{"compound": "sapphire (Al2O3)", "system": "hafnium on the aluminum site neighboring carbon on the oxygen site, charge +1, C1 symmetry, local vibrational mode: the only one", "method": "RPBE at r2SCAN's lattice", "remark": "its lab check passed, but had no case like this; may lie within the host's longitudinal optical band", "harmonic frequency [1/cm]": 916}
{"compound": "Q³ α-cristobalite SiO2(101) surface (4.9 SiOH nm⁻²)", "system": "band of the O-H stretch of hydrogen-bonded OH bonded to Si (the higher in wavenumber of 2 such; one mode per cell) at the reacting site after the step O-H* + SiPh(OMe)3 → O-SiPh(OMe)2* + MeOH, cell area 1.6 nm²", "method": "r2SCAN+rVV10", "remark": "such values missed their lab check in r2SCAN+rVV10; the product may have lower forms", "harmonic vibrational frequency [1/cm]": 3561, "harmonic wavenumber after deuteration (H → D) [1/cm]": 2598}